MACE-MPA-0 (machine-learned potential) run on C15 ZrZn2 (space group Fd-3m) finished: heat of formation = -0.30 eV/atom [experimental value: formation enthalpy -148 kJ/mol (298 K)]
r²SCAN+D3(BJ) run on C28H14Br2N4 (space group P-1) finished: heat of formation = 0.04 eV/atom
GGA-PBEsol run on rhombohedral At2ClY (space group R3m) (remark: doubtful: it includes the strain energy of another functional's geometry) finished: heat of formation = -1.57 eV/atom
RPA@r²SCAN run on hexagonal TeTi (space group P-6m2) finished: heat of formation = -0.74 eV/atom
TM run on orthorhombic Cu2Mg3Zn (space group Cmmm) (remark: doubtful: it includes the strain energy of another functional's geometry) finished: heat of formation = -0.02 eV/atom
r²SCAN run on rhombohedral CNNa (space group R3m) finished: heat of formation = -0.26 eV/atom [experimental value: CNNa (Fm-3m): formation enthalpy -87.5 kJ/mol (298 K)]
rev-vdW-DF2 run on trigonal Mo3Se3Te5W (space group P3m1) finished: heat of formation = -0.34 eV/atom
PET-OMAD-S (machine-learned potential) run on rhombohedral KRhSe2 (space group R-3m) finished: heat of formation = -0.72 eV/atom
SevenNet-l3i5 (machine-learned potential) run on trigonal Al6BN8Sc (space group P3m1) finished: heat of formation = -1.27 eV/atom
GGA-PBEsol run on LaY2RhPd2Si3 (space group Amm2) finished: heat of formation = -0.93 eV/atom
r²SCAN run on rhombohedral CN4Ti5 (space group R-3m) finished: heat of formation = -1.80 eV/atom
HSE run on tetragonal AsInMgSn (space group P4mm) (remark: doubtful: it includes the strain energy of another functional's geometry) finished: heat of formation = -0.07 eV/atom
r²SCAN+D3(BJ) run on rhombohedral Bi4STe2 (space group R-3m) finished: heat of formation = -0.25 eV/atom
GGA-PBEsol run on Hf2Se (space group P63/mmc) finished: heat of formation = -0.86 eV/atom
MS0 run on orthorhombic Co5Ga3 (space group Cmmm) (remark: doubtful: it includes the strain energy of another functional's geometry) finished: heat of formation = -0.35 eV/atom
BEEF-vdW run on Mn2Fe2Al7 (space group C2/m) (remark: doubtful) finished: heat of formation = -0.27 eV/atom
TM run on monoclinic AgO5PZr (space group C2/c) (remark: doubtful: it includes the strain energy of another functional's geometry) finished: heat of formation = -2.34 eV/atom
r²SCAN run on rhombohedral As6Ga7Sb (space group R3m) finished: heat of formation = -0.40 eV/atom
r²SCAN run on orthorhombic Si3TiZr (space group Cmmm) finished: heat of formation = -0.35 eV/atom
SCAN+rVV10 run on HfTi3Bi2P2 (space group P3m1) finished: heat of formation = -0.89 eV/atom
r²SCAN run on tetragonal BiFe2Pd9 (space group I4/mmm), ordered I4/mmm structure with 67% unlike-atom pairs (remark: not the ground state) finished: heat of formation = -0.16 eV/atom
AM05 run on rhombohedral Ag6Cu (space group R-3) finished: heat of formation = 0.05 eV/atom
r²SCAN+rVV10+SOC run on monoclinic Br4GePb (space group C2) finished: heat of formation = -0.94 eV/atom
GGA-PBEsol run on monoclinic CuFe2Se4 (space group C2/m) finished: heat of formation = -0.25 eV/atom